At the DFT-PBEsol level, the (001) facet of zirconium nickel arsenide ZrNi4As2 (P42/mnm) (slab thickness = 7.4 Å) shows a γ_surf of 1.9 J m⁻².

According to PW91, the (101) facet of copper oxide CuO (P42/mmc) (slab thickness = 7.7 Å) has a work function φ of 5.5 eV. In experiments on CuO (C2/c), the work function is 5.34 eV (photoemission).